PBEsol gives a pseudomorphic Ta overlayer on Au(100) (remark: the same calculation in r2SCAN+rVV10 missed its lab check on wetting) an energy per atom to add monolayer 1 from the unstrained bulk metal (negative if it wets) of 1.07 eV, an energy per atom to add monolayer 2 from the unstrained bulk metal of -0.39 eV, an energy per atom to add monolayer 3 from the unstrained bulk metal of 0.27 eV, a change in surface energy from the first monolayer, against the bulk metal of 2.05 J/m², a binding energy per atom of the first monolayer against free atoms (positive if bound) of 7.86 eV and an energy per atom to bury the first monolayer under the substrate's top layer of -1.37 eV.